Crystal	System	Method	Remark	Result
Ti(C6H6)2 adsorbed on Si/Ti-terminated Ti5Si3(0001)	-	optB88-vdW//rev-vdW-DF2	the same calculation in rev-vdW-DF2 missed its lab check	chemisorption or physisorption energy (negative if bound) -2.52 eV; formation energy w.r.t. Ti(s) + CH4(g) + H2(g) 10.00 eV
CH2CH2CH2CHCH ring adsorbed on Al/Ru-terminated RuAl(110)	-	rev-vdW-DF2	this method missed its lab check	chemisorption or physisorption energy (negative if bound) -1.41 eV; formation energy referenced to gas-phase CH4 and H2 3.40 eV
Ru(chd)(CO)3 adsorbed on Ru(10-15) precovered with 11.8 H per nm²	1.69 nm² cell, chd: 1,3-cyclohexadiene	r2SCAN+rVV10//rev-vdW-DF2	the same calculation in rev-vdW-DF2 missed its lab check on clean surfaces; an adsorbed state may be short-lived	chemisorption or physisorption energy (negative if bound) -2.88 eV
CH3CH2I on PF3-precovered Ir(111) (2.9 PF3/nm²)	surface cell area 1.03 nm²	rev-vdW-DF2	this method missed its lab check on clean surfaces	chemisorption or physisorption energy (negative if bound) -1.24 eV; change in adsorption energy relative to the clean surface (positive = weaker binding) -0.07 eV
CH3 adsorbed on an Al3Sc(111) surface terminated by aluminum and scandium and already carrying 3.0 cyclopentadienyl ligands per square nanometer	surface cell area 2.03 nm²	RPBE//rev-vdW-DF2	the same calculation in rev-vdW-DF2 missed its lab check on clean surfaces; the surface itself rearranges; may include a further rebuilding of the surface	chemisorption or physisorption energy (negative if bound) -1.37 eV
EtOH adsorbed on amorphous Ta2O5 with 4.7 OH per nm²	coverage 0.79 per nm², intact	RPBE-D3//r2SCAN+rVV10	not checked against measurements; one small patch, and a learned potential made the glass; the surface is metastable, as it has a lower form	E_slab+ads − E_slab − E_ads,free -0.87 eV
SiMe3Cl adsorbed on bare tetragonal SrTiO3(001), TiO2-ended	coverage 0.83 per nm², intact	ωB97M-V//r2SCAN+rVV10	not checked against measurements; the real surface's reconstruction is left out; at best metastable, as a reacted form is lower in r2SCAN+rVV10	E_slab+ads − E_slab − E_ads,free -0.86 eV
CH3CH2I on Rh(111) at an initial Cp coverage of 1.9 nm⁻²	surface cell area 1.57 nm²	RPBE//rev-vdW-DF2	the same calculation in rev-vdW-DF2 missed its lab check on clean surfaces	chemisorption or physisorption energy (negative if bound) 0.13 eV